Calculated properties

Si32C16O48H32 model of organosilicate glass (SiCOH) in which one bridge in four is CH2, one CO molecule, at one cell's bottleneck, in a ring of 8 Si, 2 C and 6 O atoms, centred 2.13 Å from the nearest atom of the undisturbed glass, closest contact O to H 2.21 Å, at the transition state; r²SCAN+rVV10 (remark: the glass is a bond-switching model); net Bader charge on the molecule: -0.03 e; bond length of the molecule: 1.138 Å; greatest distance moved by any atom of the glass: 0.46 Å; deformation energy of the glass: 0.30 eV
rearranged model of OH-containing a-InGaZnO4 with HF adsorbed at an areal density of 6.9 nm⁻², periodic surface cell, 1.16 nm² in area; r²SCAN+rVV10 (remark: a rebuilt layer, which a real surface needn't reach; one patch of a glass that a learned potential made); average Bader charge, before surface modification, on surface In atoms that receive 1 added F: 1.93 e; post-modification mean Bader charge of surface In bound to 1 added F: 1.99 e; pre-modification average In–O back-bond distance (bonds that remain unbroken) at surface In sites that bind 1 added F: 2.139 Å; ⟨d(In–O)⟩ of the intact back bonds after modification for surface In bonded to 1 of the added F atoms: 2.199 Å
isolated neutral Cr–La atom pair, lowest-lying state found, unrestricted orbitals; scalar-relativistic r²SCAN; ⟨S²⟩ at 0.3 Å: 0.75; ⟨S²⟩ at 0.35 Å: 0.75; ⟨S²⟩ at 0.4 Å: 1.76; ⟨S²⟩ at 0.45 Å: 0.75; ⟨S²⟩ at 0.5 Å: 0.77; ⟨S²⟩ at 0.6 Å: 0.76
bare (111)-oriented iridium surface, ordered monolayer of the thiol C12H26S (R-SH → RS* + ½ H2, R = dodecyl), surface density 5.24 molecules per nm², 1 in each cell; r²SCAN+rVV10 on rev-vdW-DF2 geometries (remark: this kind of calculation missed its lab check; such changes were mostly too negative); change in work function after coating (Δφ): -2.36 eV
AlCp adsorbed on Al/Ni-terminated NiAl(110); detailed balance with unit sticking on rev-vdW-DF2 (remark: this method missed its lab check on binding energies); lg(k_des/s⁻¹) at T = 200 °C: -7.9; lg(k_des/s⁻¹) at T = 300 °C: -3.7; lg(k_des/s⁻¹) at T = 400 °C: -0.9
an isolated pair of neutral H and V atoms, lowest electronic state found, relative to the separate atoms; scalar-relativistic ωB97M-V (remark: not checked against measurements); interatomic potential at 0.6 Å: 37.07 eV; interatomic potential at 0.7 Å: 21.74 eV; interatomic potential at 0.8 Å: 13.06 eV; interatomic potential at 0.9 Å: 7.510 eV; interatomic potential at 1 Å: 3.852 eV; interatomic potential at 1.1 Å: 1.393 eV
Mg adatom on suspended graphene containing a divacancy (DV); HSE06+rVV10 on r²SCAN+rVV10 geometries (remark: not checked against measurements; a trap on the path costs more to leave; leaving the opening costs more); Eb for penetration through the sheet, from the landing site: 0.29 eV
the aqueous cleavage of the Si-N bond of SiF3-N(SiH3)2 (a cluster model of silicon nitride) by water (helped by ethylenediamine), 3 further explicit waters, etchant at 1 mol/L, associative path; ωB97M-V/SMD//B3LYP-D4 (remark: this method missed its lab check); Gibbs free energy of the fourth intermediate (adduct) relative to the separated reactants at 25 °C: -37.0 kJ/mol; Gibbs free energy of the fifth transition state (Si–N bond cleavage) relative to the separated reactants at 25 °C: -34.0 kJ/mol; G_rel of the product complex (25 °C, reference: infinitely separated reactants): -81.3 kJ/mol
the gas-phase reaction HfEt(OMe)3 → HfEt(OMe)2 + OMe; PBE0-D3(BJ); reactant Hf-O distance to the leaving group: 1.911 Å; total Mayer-Wiberg bond order to the leaving ligand: 1.01; compliance-based force constant of the bond that breaks: 406 N/m; q_Bader(LG), reactant (LG = leaving group): -0.66 e; vertical electronic dissociation energy (unrelaxed fragments): 525 kJ/mol
Ta(NH3)I adsorbed on the N termination of epsilon-TaN(10-11); optB88-vdW//rev-vdW-DF2 (remark: the same calculation in rev-vdW-DF2 missed its lab check); ΔEf [Ta(s), HI(g), NH3(g), H2(g) reference]: -2.88 eV
Si(111) covered by 1 ML H (one per top Si atom), etch step (*Si)GeBr3 → *SiBr + GeBr2(g) (GeBr2 leaving), periodic surface cell, 1.15 nm² in area; rev-vdW-DF2//r²SCAN+rVV10 (remark: not checked against measurements); ΔE_rxn before desorption of the products: 0.17 eV
reaction Ru(tmm)* + O* → Ru(CH2C(CH)CH2)* + OH* on Ru(0001), tmm: trimethylenemethane; rev-vdW-DF2 (remark: this method missed its lab check); activation barrier with respect to the separately adsorbed reactants: 1.52 eV
an isolated pair of neutral K and Ca atoms, lowest electronic state found, relative to the separate atoms; scalar-relativistic PBE0 (remark: not checked against measurements); interatomic potential at 0.5 Å: 863.3 eV; interatomic potential at 0.6 Å: 527.1 eV; interatomic potential at 0.7 Å: 338.7 eV; interatomic potential at 0.8 Å: 214.0 eV; interatomic potential at 0.9 Å: 137.4 eV; interatomic potential at 1 Å: 93.88 eV
hydroxylated monoclinic HfO2(-111) surface (2.3 terminal OH/nm², 2.3 bridging OH/nm²), surface Hf atom (bonded to 6 O, and to O of the adsorbate; 1.8 Å below the adsorbate-free surface's top heavy atom) beside intact adsorbed CF3COOH, areal coverage of 0.76 per square nanometer; r²SCAN ΔSCF on r²SCAN+rVV10 geometries (remark: its lab check passed, but had no case like this; at best metastable, as a reacted form is lower; a bond of the surface opens; less sure for a transition metal in a compound); binding energy offset of the hafnium 4f7/2 photoemission peak from the substrate's own peak: 0.20 eV; Hf 4f7/2 XPS shift due to initial-state effects, measured from the substrate's own peak: 0.10 eV; core-hole screening contribution to the Hf 4f7/2 BE shift relative to the substrate signal: 0.10 eV
a-SiO2/1L-MoS2 heterostructure, Si atom (bonded to 4 O at 1.61 to 1.64 Å; 1.9 Å into the amorphous SiO2 from the interface) in a stack; HSE06 on HSE06+D3(BJ) geometries (remark: one small model of the interface); IAO partial charge on Si in the ground state: 1.81 e
dissociative (e,2e) reaction of gas-phase SiHF2 leading to neutral SiF2 and the H⁺ ion; B2GP-PLYP-D3(BJ)//ωB97X-D3(BJ) (remark: not checked against measurements); thermochemical onset at 0 K: 15.33 eV